compound  space group  case  method  remark  result
dissociation of adsorbed MoOCl4 into adsorbed MoOCl3 and Cl on CH3-precovered Mo(110) (7.1 CH3 per nm²)  -  periodic surface cell of 1.12 square nanometres  rev-vdW-DF2  this method missed its lab check on clean surfaces' barriers; the barrier may be too high, as the path starts above the reactants' lowest state; the layer rearranges into a higher form than its reference, and a lower one may exist; the clean surface's value is doubtful  energy of the transition state less that on the clean surface, both relative to the gas 3.83 eV
amorphous In-Ga-Zn oxide (In:Ga:Zn = 1:1:2)  -  O atom (bonded to 2 In, 1 Ga and 1 Zn; 3.82 Å from the defect) at an O vacancy holding two H (charge 0; as two H on metals; the missing O was bonded to 3 In and 1 Zn; nearest metals In at 2.1 Å, Zn at 2.3 Å, In at 2.5 Å, In at 2.6 Å and Zn at 3.4 Å)  r²SCAN  not checked against measurements; a learned potential made the glass; includes a lasting rearrangement of the glass; with the core hole its sign may differ  initial-state O 1s binding-energy shift (relative to its element's mean in the defect-free film) 0.14 eV; initial-state O 1s binding-energy shift (relative to the same atom without the defect) 0.08 eV
the reaction HCOOH* + I* → HCOO* + HI* on Cu(111)  -  -  RPBE//rev-vdW-DF2  the top lies below the separated reactants or products  activation barrier from the separately adsorbed reactants 1.15 eV
elementary step CH3C(O)CHC(CH2)O* → CH2C(O)CHC(CH2)O* + H* on the Si-terminated (011) surface of PtSi (axes b < a < c)  -  -  r2SCAN+rVV10//rev-vdW-DF2  the same calculation in rev-vdW-DF2 missed its lab check; the barrier may be too low, as DFT didn't follow the whole path  activation barrier from the adsorbed reactant 0.66 eV
GaMe3 adsorbed on hydroxylated wurtzite ZnO(0001), with 5.6 bridging OH per nm²  -  molecular adsorbate, areal density 0.92 nm⁻²  RPBE-D3//r2SCAN+rVV10  not checked against measurements; the slab has an unscreened polarization field; at best metastable, as a reacted form is lower in r2SCAN+rVV10; a bond of the surface opens  adsorption energy (negative if bound) -1.56 eV
amorphous InGaZnO_x (In/Ga/Zn molar ratio 5/1/3)  -  O atom (bonded to 1 In and 3 Zn; 3.08 Å from the defect) at an O vacancy (charge +2; the missing O was bonded to 2 In and 2 Zn; nearest metals In at 2.4 Å, Zn at 2.5 Å, Zn at 2.5 Å, In at 2.7 Å and Zn at 3.0 Å)  r²SCAN  not checked against measurements; a learned potential made the glass; without the cell's charged background, about 0.2 eV higher per unit of positive charge; with the core hole its sign may differ  initial-state O 1s binding-energy shift (relative to its element's mean in the defect-free film) 0.79 eV; initial-state O 1s binding-energy shift (relative to the same atom without the defect) 0.65 eV
a free-standing (011) film of 8 cation layers cut from polar orthorhombic (Pca21) ZrO2  -  polar axis c, with 3 H2O taken up on each face per 38 Å² cell  r2SCAN on r2SCAN+rVV10 geometries  not checked against measurements; includes the effect of the field from its faces' net charge  excess energy per surface area (mean of both faces, relative to the crystal and free H2O at 0 K) -0.022 J/m²; energy relative to the bulk monoclinic (P21/c) phase and free H2O at 0 K 43.4 meV per cation
solution-phase reaction Si(CH3)(OSiH3)3 + HCl → SiCl(CH3)(OSiH3)2 + SiH3(OH) (solvent: water)  -  un-ionized molecules at 1 M in pure water, without explicit solvation  ωB97M-V/SMD//B3LYP-D4  checked against only a few measurements  Gibbs energy of reaction at 25 °C 8.7 kJ/mol; electronic energy of reaction 12.7 kJ/mol
interstitial hydrogen in amorphous indium gallium zinc oxide (In:Ga:Zn = 2:1:3)  -  charge -1, as a hydroxyl whose O is bonded to Zn at 2.03 Å, Zn at 2.08 Å, Zn at 2.09 Å, Zn at 2.20 Å, with the next O 1.34 Å from H  r²SCAN  a learned potential made the glass; this method's wavenumbers just missed their lab check  harmonic O-H stretch wavenumber 1948 cm-1; O-H bond length 1.059 Å; Bader charge of H 0.62 e
quartz (silicon(IV) oxide)  #154  Cu_Si, optimal growth conditions for doping, Cu at -0.47 eV and Si at -6.86 eV on a chemical-potential scale where the pure elements are 0  r2SCAN with HSE06 band edges  not checked against measurements  formation energy with Fermi level at valence band top (charge +1) 3.51 eV; formation energy with Fermi level at valence band top (charge 0) 4.33 eV; formation energy with Fermi level at valence band top (charge -1) 6.83 eV; formation energy with Fermi level in mid gap 2.94 eV
OH-terminated m-HfO2(-111) (terminal OH: 2.3 nm⁻², bridging OH: 2.3 nm⁻²)  -  surface Hf atom (bonded to 6 O, and to P of the adsorbate; 1.8 Å below the adsorbate-free surface's top heavy atom) beside intact adsorbed PH3, surface coverage 0.76 nm⁻²  r2SCAN ΔSCF on r2SCAN+rVV10 geometries  its lab check passed, but had no case like this; less sure for a transition metal in a compound  core-level Hf 4f7/2 binding-energy shift (relative to the substrate's own line) 0.09 eV; initial-state part of the Hf 4f7/2 shift (relative to the substrate's own line) 0.07 eV; final-state (screening) part of the Hf 4f7/2 shift (relative to the substrate's own line) 0.02 eV
Mn(CO)4⁻(g) → Mn(CO)3⁻(g) + CO(g)  -  -  ωB97M-V//ωB97X-D3(BJ)  not checked against measurements; the double hybrid and the other functionals disagree; a ground state's spin is unsure; spin-contaminated  dissociation energy at 0 K 1.89 eV
two-atom system of uncharged C and Rh in free space  -  lowest-energy electronic solution found  scalar-relativistic r2SCAN  -  highest occupied orbital energy (0.15 Å apart) -5.10 eV; highest occupied orbital energy (0.2 Å apart) -3.45 eV; highest occupied orbital energy (0.25 Å apart) -3.02 eV; highest occupied orbital energy (0.3 Å apart) -2.99 eV; highest occupied orbital energy (0.35 Å apart) -3.17 eV; highest occupied orbital energy (0.4 Å apart) -3.34 eV
the gas-phase abstraction RuOF4 + H → RuOF3 + HF  -  -  CCSD(T)//ωB97X-D3(BJ)  the same calculation in ωB97M-V missed its lab check on transition metals' reaction enthalpies  reaction enthalpy at 298 K -278.6 kJ/mol
bilayer of H-WSTe (S-W-Te from the bottom) on WSe2 in AbA BcB stacking  -  bottom-up stacking notation, uppercase anions, strained into a commensurate 1×1 cell  HSE06 on r2SCAN+rVV10 geometries  not checked against measurements  calculated band gap 1.1 eV
clean Pt(111)  -  MoO2Cl2 adsorbed on a full inhibitor layer of bis(dimethylamino)dimethylsilane (bound by SiMe2(NMe2)2 → SiC6H17N2* + ½ H2; 1.2 per nm²), 1.67 nm² periodic slab model  r2SCAN+rVV10  not checked against measurements  molecular adsorption energy (negative if bound) -1.69 eV
cleavage of hydrogen from surface-bound CH3CNCH2, with CH2CNCH2 and H both staying adsorbed, on θ-CuAl2(001) terminated by aluminum  -  -  harmonic transition-state theory on rev-vdW-DF2  this method missed its lab check on barriers; the surface itself rearranges  log10 of the backward rate constant in s⁻¹ (300 °C, per site at unit coverages) 4.4
amorphous InGaZnO4  -  O atom (neighbours Ga at 1.83 Å (which has 4 O), Zn at 1.89 Å (4 O), Zn at 2.05 Å (5 O)), no defects, quench #6, broadening = 1 eV, energy calibrated to expt. ZnO peak  r2SCAN with half a core hole  not checked against measurements; a learned potential made the glass  peak cross-section of the O K-edge absorption (1st of 3 peaks) 0.98 Mb; peak cross-section of the O K-edge absorption (2nd of 3 peaks) 1.10 Mb; peak cross-section of the O K-edge absorption (3rd of 3 peaks) 0.42 Mb
an extra Al atom in amorphous MgAl2O4  -  Fermi level at mid-gap  r2SCAN+rVV10 on r2SCAN geometries  not checked against measurements; a learned potential made the glass  most stable charge state 3 e
Ru  P63/mmc  Al migration by the vacancy mechanism, on Ru's site, paired with a vacancy of Ru  RPBE on r2SCAN geometries  not checked against measurements  migration barrier (in all three dimensions) 1.94 eV; top of the highest hop in which the guest moves (above the lowest guest-vacancy pair) 0.81 eV; solute-vacancy binding energy (positive if they attract) 0.22 eV
silicon nitride wet-etch step in which H2O cleaves the Si-N bond of the model cluster Si(NH2)2(OH)-N(SiH3)2 in aqueous solution  -  associative reaction in pure water with 3 more waters included explicitly  ωB97M-V/SMD//B3LYP-D4  this method missed its lab check; probably overstates the barrier, as another protonated group would leave first; ωB97M-V's Si-N barriers are far below those from measured etch rates  gas-phase electronic part of the Gibbs energy barrier at 25 °C -20.7 kJ/mol; continuum solvation part of the Gibbs energy barrier at 25 °C 94.4 kJ/mol; zero-point part of the Gibbs energy barrier at 25 °C -11.3 kJ/mol; thermal enthalpy part of the Gibbs energy barrier at 25 °C -6.5 kJ/mol; entropic (-TΔS) part of the Gibbs energy barrier at 25 °C 18.4 kJ/mol
gaseous BH(NMe2)2⁺  -  doublet, cation of: bis(dimethylamino)borane  ωB97X-D3(BJ)  -  B-H distance (center to ligand) 1.190 Å; shortest B-N distance (center to ligand) 1.420 Å; longest B-N distance (center to ligand) 1.435 Å; smallest H-B-N angle 118 degrees; largest H-B-N angle 119 degrees; N-B-N angle 124 degrees
charge-compensated Sc-doped tetragonal Hf0.5Zr0.5O2 (P42/nmc) with Sc on 6.25% of cation sites and vacancies on 1.56% of O sites  -  fully relaxed, single Hf15Zr15Sc2O63 SQS  HSE  the same calculation in r2SCAN+rVV10 missed its lab check; functionals disagree widely  mean static permittivity (at fixed strain) 62.4; lowest principal static permittivity (at fixed strain) 19.4; middle principal static permittivity (at fixed strain) 66.9; highest principal static permittivity (at fixed strain) 101.0
NbN  Fm-3m  in shear on (001) along [110], other stresses relaxed  RPBE  in r2SCAN the structure is unstable, or nearly so, even before it's strained  true shear stress (at 38.5% shear strain) 25.5 GPa; true shear stress (at 42% shear strain) 26.6 GPa; true shear stress (at 43.8% shear strain) 26.6 GPa; true shear stress (at 44.6% shear strain) 26.3 GPa; true shear stress (at 45.5% shear strain) 25.3 GPa